DFT results

[MEAM (force field)] FeCoNi4 (Pmmm) (remark: without LO-TO splitting): highest optical phonon frequency at Γ = 311 cm^-1
[MACE-MPA-0 (machine-learned potential)] HfNb6P4 (P-6m2) (remark: without LO-TO splitting): highest optical phonon frequency at Γ = 398 cm^-1
[MACE-MPA-0 (machine-learned potential)] SrAgO2 (Cmmm) (remark: without LO-TO splitting): highest optical phonon frequency at Γ = 401 cm^-1
[SevenNet-l3i5 (machine-learned potential)] YLuAl2O6 (P4/mmm) (remark: without LO-TO splitting): highest optical phonon frequency at Γ = 806 cm^-1
[DFT (PBEsol)] GaAl5As6 (Pmm2), biaxial ε_∥ = -1.2%, (001) plane (remark: without LO-TO splitting): highest optical phonon frequency at Γ = 385 cm^-1
[MACE-MPA-0 (machine-learned potential)] MnBi2AlO6 (R3) (remark: without LO-TO splitting): highest optical phonon frequency at Γ = 568 cm^-1
[DFT (r2SCAN)] NaBaCdSb (P4/nmm) (remark: without LO-TO splitting): highest optical phonon frequency at Γ = 134 cm^-1
[MACE-MPA-0 (machine-learned potential)] PtNi2CuRu4 (P4mm) (remark: without LO-TO splitting): highest optical phonon frequency at Γ = 227 cm^-1